In the lab, Mg2GeO4 (spinel, Fd-3m) shows a density of 4.389 g/cm³ (single crystal, 298 K). r²SCAN predicts that gamma-Mg$_2$GeO$_4$ (spin polarisation off) has a mass per unit volume of 4.39 g/cc and a cohesion energy of 5.23 eV/atom.
r²SCAN gives SrAuGa (Imm2) a mass per unit volume of 8.21 g/cc, a signed distance to the hull of all other phases (positive above) of -19 meV per atom, a cohesion energy of 3.41 eV/atom and a total density of states (TDOS) at E$_F$ of 0.49 per eV per atom.
Experiment gives ZnAl2Te4 (I-4) a density of 4.95 g/cm³ (defect chalcopyrite, structure uncertain). r²SCAN+rVV10 gives defect chalcopyrite ZnAl$_2$Te$_4$ a mass per unit volume of 4.91 g/cc, a signed distance to the hull of all other phases (positive above) of -24 meV per atom and a cohesion energy of 3.29 eV/atom.
r²SCAN+rVV10 gives Ti4CrBi2 (I4/mcm) a mass per unit volume of 7.90 g/cc, a signed distance to the hull of all other phases (positive above) of -13 meV per atom, a cohesion energy of 4.31 eV/atom and a total density of states (TDOS) at E$_F$ of 0.25 per eV per atom.
r²SCAN gives W$_2$GaC (P6$_3$/mmc, no. 194) a mass per unit volume of 14.09 g/cc, a signed distance to the hull of all other phases (positive above) of 225 meV per atom, a cohesion energy of 6.49 eV/atom and a total density of states (TDOS) at E$_F$ of 0.49 per eV per atom.
r²SCAN gives Hf$_5$N$_4$ (P-3m1, no. 164) a mass per unit volume of 13.64 g/cc, a signed distance to the hull of all other phases (positive above) of 20 meV per atom, a cohesion energy of 7.45 eV/atom and a total density of states (TDOS) at E$_F$ of 0.31 per eV per atom.
r²SCAN+rVV10 gives BaSbF5 (Pbcm) a mass per unit volume of 4.96 g/cc, a signed distance to the hull of all other phases (positive above) of -67 meV per atom and a cohesion energy of 4.66 eV/atom.
r²SCAN predicts that FeSb3O7 (C2221) has a mass per unit volume of 6.34 g/cc, a signed distance to the hull of all other phases (positive above) of 237 meV per atom and a cohesion energy of 4.21 eV/atom.
As measured, CuAlSe2 (I-42d) has a density of 4.7 g/cm³ (chalcopyrite). r²SCAN+rVV10 predicts that chalcopyrite CuAlSe$_2$ (I-42d, no. 122) has a mass per unit volume of 4.83 g/cc, a signed distance to the hull of all other phases (positive above) of -35 meV per atom and a cohesion energy of 4.06 eV/atom.
Experiment gives PrVO4 (I41/amd) a density of 4820 kg/m³. r²SCAN gives PrVO$_4$ (I4$_1$/amd, no. 141) a mass per unit volume of 4.77 g/cc and a signed distance to the hull of all other phases (positive above) of -255 meV per atom.
Experimentally, Ir2S3 (Pbcn) has a density of 10.2 g/cm³ (orthorhombic, 298 K) and a cohesive energy of 5.06 eV per atom. r²SCAN+rVV10 predicts that Ir$_2$S$_3$ (Pbcn, no. 60) has a mass per unit volume of 10.19 g/cc, a signed distance to the hull of all other phases (positive above) of -24 meV per atom and a cohesion energy of 5.40 eV/atom.
r²SCAN predicts that Ca$_4$Sb$_2$Te (I-42d, no. 122) has a mass per unit volume of 4.14 g/cc, a signed distance to the hull of all other phases (positive above) of -15 meV per atom and a cohesion energy of 3.68 eV/atom.
r²SCAN gives Mn$_3$Co$_4$Ge (I4/mmm, no. 139) a mass per unit volume of 8.56 g/cc, a signed distance to the hull of all other phases (positive above) of 36 meV per atom, a cohesion energy of 4.24 eV/atom and a total density of states (TDOS) at E$_F$ of 0.62 per eV per atom.
r²SCAN+U gives clinopyroxene SrCoGe$_2$O$_6$ a mass per unit volume of 5.11 g/cc and a signed distance to the hull of all other phases (positive above) of -5 meV per atom.
r²SCAN predicts that Sc$_3$MgCd$_4$ (P4/mmm, no. 123) has a mass per unit volume of 5.87 g/cc, a signed distance to the hull of all other phases (positive above) of 27 meV per atom, a cohesion energy of 2.54 eV/atom and a total density of states (TDOS) at E$_F$ of 0.53 per eV per atom.
r²SCAN+U predicts that CaLaMnSbO6 (Pc) has a mass per unit volume of 5.83 g/cc and a signed distance to the hull of all other phases (positive above) of -7 meV per atom.
r²SCAN predicts that AgZn$_2$GaSe$_4$ (I-42m, no. 121) has a mass per unit volume of 5.45 g/cc, a signed distance to the hull of all other phases (positive above) of 9 meV per atom and a cohesion energy of 3.03 eV/atom.
r²SCAN gives La$_2$O$_2$Te (I4/mmm, no. 139) a mass per unit volume of 6.47 g/cc, a signed distance to the hull of all other phases (positive above) of -219 meV per atom and a cohesion energy of 6.46 eV/atom.
r²SCAN predicts that Fe$_3$Ni$_{13}$ (Im-3m, no. 229) has a mass per unit volume of 8.96 g/cc, a signed distance to the hull of all other phases (positive above) of 10 meV per atom, a cohesion energy of 4.74 eV/atom and a total density of states (TDOS) at E$_F$ of 0.71 per eV per atom.
r²SCAN+U gives K$_2$NaMnO$_4$ (Fddd, no. 70) a mass per unit volume of 2.94 g/cc and a signed distance to the hull of all other phases (positive above) of -14 meV per atom.
r²SCAN gives Y$_2$Ni$_{12}$As$_7$ (P-6, no. 174) a mass per unit volume of 8.20 g/cc, a signed distance to the hull of all other phases (positive above) of -6 meV per atom, a cohesion energy of 4.56 eV/atom and a total density of states (TDOS) at E$_F$ of 0.51 per eV per atom.
r²SCAN gives Fe$_4$Zn$_9$ (I-43m, no. 217) a mass per unit volume of 7.67 g/cc, a signed distance to the hull of all other phases (positive above) of -9 meV per atom, a cohesion energy of 2.47 eV/atom and a total density of states (TDOS) at E$_F$ of 0.30 per eV per atom.
r²SCAN+rVV10 predicts that LaSbS$_3$ (Pnma, no. 62) has a mass per unit volume of 4.70 g/cc, a signed distance to the hull of all other phases (positive above) of 51 meV per atom and a cohesion energy of 4.61 eV/atom.
r²SCAN+rVV10 predicts that MgHg$_2$CdS$_4$ (I-42m, no. 121) has a mass per unit volume of 5.62 g/cc, a signed distance to the hull of all other phases (positive above) of 42 meV per atom and a cohesion energy of 2.82 eV/atom.
PBEsol gives Hf2AsTe2 (R-3m) a mass per unit volume of 9.19 g/cc, a signed distance to the hull of all other phases (positive above) of -18 meV per atom and a total density of states (TDOS) at E$_F$ of 0.33 per eV per atom.
r²SCAN predicts that RuIn$_3$ (P4$_2$/mnm, no. 136) has a mass per unit volume of 8.22 g/cc, a signed distance to the hull of all other phases (positive above) of -241 meV per atom and a cohesion energy of 3.62 eV/atom.
r²SCAN+U gives Pb$_2$Cu(PO$_4$)$_2$ (P-1, no. 2) a mass per unit volume of 5.76 g/cc and a signed distance to the hull of all other phases (positive above) of 4 meV per atom.
r²SCAN+rVV10 predicts that Mg4Te3Se (P-4m2) has a mass per unit volume of 3.69 g/cc, a signed distance to the hull of all other phases (positive above) of 18 meV per atom and a cohesion energy of 3.30 eV/atom.
In experiments on Cu2HgSiS4 (orthorhombic, Pmn21), the density is 5.2271 g/cm³ (X-ray density). r²SCAN+rVV10 gives Cu2HgSiS4 (I-42m) a mass per unit volume of 5.30 g/cc, a signed distance to the hull of all other phases (positive above) of -5 meV per atom and a cohesion energy of 3.76 eV/atom.
r²SCAN gives YWC2 (Pnma) a mass per unit volume of 9.46 g/cc, a signed distance to the hull of all other phases (positive above) of 7 meV per atom, a cohesion energy of 7.22 eV/atom and a total density of states (TDOS) at E$_F$ of 0.28 per eV per atom.
r²SCAN predicts that BaPtBi (P-6m2, no. 187) has a mass per unit volume of 9.55 g/cc, a signed distance to the hull of all other phases (positive above) of -10 meV per atom, a cohesion energy of 4.22 eV/atom and a total density of states (TDOS) at E$_F$ of 0.67 per eV per atom.
r²SCAN predicts that TaPt$_2$ (Cmcm, no. 63) has a mass per unit volume of 19.62 g/cc, a signed distance to the hull of all other phases (positive above) of -64 meV per atom, a cohesion energy of 7.26 eV/atom and a total density of states (TDOS) at E$_F$ of 0.35 per eV per atom.